DFT results

## TiV4Nb in F-43m
DFT-HSE06 results
calculated band gap: 0.00 eV

## Ru3MoN2 in P3m1, on the lattice of Ta3MoN2
DFT-HSE06 results
calculated band gap: 0.00 eV

## CoIn2Si2 in C2/m, #12
DFT-PBEsol results
calculated band gap: 0.00 eV

## anatase titanium dioxide
revM06 results
calculated band gap: 5.81 eV
observed: band gap = 3.2 eV (anatase)

## Ni2CoSn in F-43m, #216
DFT-PBEsol results
calculated band gap: 0.00 eV

## CsZnCdBO3Cl2 in R3, #146, at 1 GPa
DD-r2SCANH results
calculated band gap: 7.10 eV

## C10H24Cu2N4O8 in P-1
GW (G0W0@r2SCAN) results
remark: not the ground state
calculated band gap: 4.25 eV

## Sb2Te3 in R-3m
HSE06+D3(BJ) results
calculated band gap: 0.00 eV
observed: Sb2Te3 (rhombohedral, R-3m): band gap = 0.3 eV

## C18H12F4 in P-1, #2, -2% uniaxial strain along [010]
r2SCAN+D3(BJ) results
calculated band gap: 1.63 eV

## CoPt3 in P4/nmm, #129, on the lattice of CoMn3
HISS results
calculated band gap: 0.00 eV

## ordered Cd0.75Mg0.125Zn0.125S0.75Se0.25 in Fmm2, #42, +3.6% biaxial strain in the (010) plane, other dimensions held
WC results
calculated band gap: 0.81 eV

## C7H5NO5 in P-1, #2
M06-SX results
calculated band gap: 3.93 eV

## ordered MnAl1.5Ga1.5 in C222, #21, +2.4% biaxial strain in the (001) plane
DFT-r2SCAN results
calculated band gap: 0.00 eV

## CoNiGeSi3 in R3m, #160
DFT-PBEsol results
calculated band gap: 0.00 eV

## KRuO3 in Pm-3m, #221
DFT-HSE06 results
calculated band gap: 0.00 eV

## SrCu2F6 in C2/m
DFT-HSE06 results
calculated band gap: 0.00 eV